DFT results

InAsO3 (R3m, #160) / HSE06 with spin-orbit coupling / E_g,dir − E_g (HSE06+SOC): 0.68 eV / decrease in the HSE06 bandgap on including SOC: 0.00 eV
NaTa3O8 (Ibam) / r²SCAN (remark: no self-trapped carrier was found) / self-trapping energy of the electron polaron: 0.00 eV
Cu5SiO4 (P21/c, #14) / the study of doping limits (r²SCAN, against HSE06's band edges) / n-type Fermi-level pinning position below the conduction band edge: 0.05 eV / Fermi-level limit for hole doping, measured upward from the top of the valence band: -0.16 eV
Cu2GeO3 (Cc), Ga on Ge's site / r²SCAN, against HSE06's band edges / acceptor level position above E_v: 0.20 eV / deepest defect level measured from the nearest band edge: 0.20 eV / defect PL peak position: 1.22 eV / classical carrier capture barrier ΔE_b: 2.88 eV
Sc2Zr3N4 (C2/m, #12) / r²SCAN / shear modulus μ: 127 GPa / E: 312 GPa
CuCdIn (Fmmm) / r²SCAN / compression modulus: 75 GPa
LiCuTa2O6 (R3, #146), (10-11)-oriented surface / r²SCAN / surface energy: 1.10 J/m²
ordered CuInTe0.5S1.5 (C2, #5) / r²SCAN / mean atomic volume: 23.2 Å³ per atom
Ti3O (P-31c, #163) / r²SCAN+rVV10 / volumetric mass density: 4.94 g/cm³ / E_compound − E_competing phases: 7 meV per atom / E_coh per atom: 5.96 eV per atom / electronic DOS g(E_F): 0.52 per eV per atom
Be2TeSe (I-42d) / an optimally tuned hybrid (PBE-based) / tuned short-range Hartree–Fock exchange fraction: 36.2 % / quadratic spread of the Wannier function used to tune the functional: 2.88 Å²
Sm16IrZn7Sb32 (I-42m) / r²SCAN+rVV10 / volumetric mass density: 7.77 g/cm³ / E_compound − E_competing phases: 28 meV per atom / electronic DOS g(E_F): 0.32 per eV per atom
manganese pyroarsenate (C2/m, #12) / r²SCAN+U / E_form: -1.75 eV per atom